C11H21N3 (space group Cc) / r2SCAN + SOC / valence spin splitting: 0.00 meV / conduction spin splitting: 0.00 meV